First-principles data

Task: estimate the DFT (r2SCAN) result for a Te atom occupying an I lattice site (2-fold site) in Cd3SbClI2 [Pm, No. 6] (substituted fraction x = 1/8).
Answer: lattice parameter a 7.644 Å, b lattice parameter 4.482 Å, c lattice constant 7.793 Å, mean dopant–neighbour distance over the 2 closest atoms 2.673 Å and relative change in mean atomic volume -1.321 %